hybrid DFT (HSE06) predicts that Al₂InO₆Sc (P-3m1, no. 164) has a calculated energy band gap of 4.72 eV.
DFT-PBEsol predicts that AgCa₂Pt₃ (R-3m, no. 166) has an average volume per atom of 18.8 Å^3/atom.
DFT (LDA) gives Cd₂HgMgTe₄ (Cm, no. 8) a heat of formation of -0.35 eV/atom.
hybrid DFT (HSE06) gives As₂CaLaPd₂ (C2/m, no. 12) a calculated energy band gap of 0.00 eV.
DFT (LDA) predicts that CaF2-type nickel disilicide has a lowest Γ-point phonon frequency excluding acoustic modes (imaginary reported as negative) of 314.6 cm⁻¹.
hybrid DFT (HSE06) gives LaO₆PbSb (P312, no. 149) (external pressure of 15 GPa) a calculated energy band gap of 4.11 eV.
r2SCAN+D3(BJ)-ATM predicts that CaAuAg3 (I4mm) has an average volume per atom of 21.1 Å^3/atom.
hybrid DFT (HSE06) predicts that Hg5ZnS5Te (Cm) has a calculated minimum direct band gap of 0.698 eV and a hole effective mass (harmonic mean over directions) of 0.336 m₀.
DFT (r2SCAN) gives TaP (tantalum monophosphide) (I4₁md, no. 109) ((001) biaxial strain, ε = +0.8%) a lattice strain Δd/d0 of the (001) planes of -0.732 %.
LDA+U predicts that GdScO₃ (gadolinium scandium oxide) (Pnma, no. 62) (+3% uniaxial deformation along [100]) has a highest spin magnetic moment among all atomic sites of 6.863 μB.
LDA (VWN) gives Ni₅V (P-62m, no. 189) a N(E) within ~0.2 eV of EF of 1.063 states/eV per atom.
DFT (r2SCAN) predicts that Sn2Bi2S5 (Cm) has a heat of formation of -0.40 eV/atom.
hybrid DFT (HSE06) gives Al₂CaNi₃ (P6/mmm, no. 191) (external pressure of 4 GPa) an average volume per atom of 14.5 Å^3/atom.
DFT (r2SCAN) predicts that MnCoF6 (R-3) (remark: not the ground state; without LO-TO splitting) has a highest-frequency Γ mode without LO–TO splitting of 580 cm⁻¹.
DFT (r2SCAN) predicts that Cd3ZnSeTe3 (R3m) (-2.25% biaxial strain in the (10-10) plane, other dimensions held) has a strain energy Es of 10.94 meV per atom and a direction-averaged in-plane stress σip (positive for tension) of -2.561 GPa.
As measured, In0.5Ga0.5P (alloy) has a band gap of 1.99 eV (13 K, direct). hybrid DFT (HSE06) gives ordered In₀.₅Ga₀.₅P (R3m, no. 160) a calculated energy band gap of 1.59 eV.